First-principles data

* heavily doped InAs (F-43m) with 1.56% substitution of In by Be ([Be] = 2.8×10²⁰ cm⁻³), neutral dopants in a periodic supercell, undoped r2SCAN+rVV10 lattice parameters: DFT-r2SCAN (remark: the same calculation in HSE06 missed its lab check) SOC correction to m*_opt for the undoped host with rigid bands filled to the same hole density 21 %
* 2H-MoTe2 (P63/mmc) with a substitutional As_Te density of 5.4×10²⁰ cm⁻³ (2.08% of the Te sublattice), layered bulk, ordered array of neutral dopants, undoped r2SCAN+rVV10 cell: r²SCAN on r²SCAN+rVV10 geometries (remark: the same calculation in HSE06 missed its lab check) SOC correction to m*_opt for the undoped host with rigid bands filled to the same hole density -1 %
* Zr-doped ZnO (P63mc, 6.25% of Zn sites substituted, 2.6×10²¹ cm⁻³), periodic charge-neutral doping, pristine r2SCAN lattice constants: DFT-r2SCAN (remark: the same calculation in HSE06 missed its lab check) relative change in optical effective mass due to spin-orbit coupling for the undoped host with rigid bands at the same electron density 0.0 %
* InP (F-43m) with Cd on 6.25% of the In sites (1.2×10²¹ cm⁻³), periodic array of neutral dopants, at the undoped r2SCAN+rVV10 lattice: DFT-r2SCAN (remark: the same calculation in HSE06 missed its lab check) SOC correction to m*_opt for the undoped host with rigid bands filled to the same hole density 4 %